LaBiO2Cl2 (P2_1/m) by r2SCANh → average volume per atom 19.4 Å3/atom
Ti2FeRh5B2 (P4/mbm), compare: mixture by PBE against the same mixture → E(compound) − E(competing-phase mixture) in DFT-PBE 63 meV per atom
RuBi4I2 (I4/m) by r2SCAN+rVV10 → formation energy per atom -0.22 eV/atom
LaNi2Al3 (Cmcm) by DFT-PBE → formation energy per atom -0.63 eV/atom
In3AlTe6 (Cm) by DFT-r2SCAN → theoretical lowest direct bandgap 0.86 eV
TlTiCl3 (P-1) by r2SCAN+U → formation energy per atom -1.61 eV/atom
Cs2LiOsO6 (Fmm2) by DFT-r2SCAN → ρ 5.57 g/cm^3, cohesive energy 4.21 eV/atom
CuFeI3 (C222_1) by r2SCAN+rVV10 → modulus of rigidity 11 GPa, Young's modulus 27 GPa
Pt3BrCl5 (P1) by r2SCAN+rVV10 → lowest zone-center optical phonon frequency 49 cm⁻¹, highest zone-centre vibrational wavenumber excluding the longitudinal-optical (LO) shift 358 cm⁻¹
NaFe2OF5 (Imm2) by PBE+U → formation energy per atom -2.52 eV/atom
V2BeB6 (P6/mmm) by DFT-PBE → ρ 4.20 g/cm^3, decomposition energy (negative if stable) 90 meV per atom, cohesive energy 6.19 eV/atom, density of states at the Fermi level 0.34 per eV per atom
AgIrO2 (R-3m) by vdW-DF3-opt2 → theoretical bandgap 0.45 eV